Computed values

[transition-state theory on rev-vdW-DF2//r2SCAN+rVV10] amorphous Al2O3 with 7.2 OH per nm², reaction [CH3O3S]* + MoCl5 → Cl* + [CH3O3S]MoCl4 at a full inhibitor layer of methanesulfonic acid (bound by MeSO3H + OH* → CH3SO3* + H2O; 3.6 per nm²), 1.11 nm² cell, gas at 10 Pa (remark: not checked against measurements; from a constrained structure, not a true saddle; one patch of a glass that a learned potential made; the slab has a lower form; the true top may be higher; with estimated vibrations): Arrhenius Ea of the reaction from the adsorbed state at 400 °C = 1.24 eV, decadic logarithm of the rate coefficient in s⁻¹ for reaction out of the adsorbed state at 400 °C = 3.9, log10 γ (γ = reaction probability per collision) at 400 °C = -9.8
[transition-state theory on HSE06-D3(BJ)//r2SCAN+rVV10] a-Si3N4 with an areal density of 4.3 per nm² for NH2 and 4.3 per nm² for NH, reaction [C5H7O2]* + Hf(OtBu)4 → OtBu* + [C5H7O2]Hf(OtBu)3 (Hf(OtBu)4 = tetrakis(tert-butoxo)hafnium) at a full inhibitor layer of acetylacetone (enol) (bound by Hacac + NH2* → C5H7O2* + NH3; 3.4 per nm²), 1.16 nm² supercell, gas pressure 10 Pa (remark: not checked against measurements; crowded by its periodic images; from a constrained structure, not a true saddle; its edge-sharing tetrahedra may be unusually reactive; one patch of a glass that a learned potential made; the slab has a lower form; with estimated vibrations): Arrhenius Ea of the reaction from the adsorbed state at 250 °C = 7.48 eV, decadic logarithm of the rate coefficient in s⁻¹ for reaction out of the adsorbed state at 250 °C = -62.1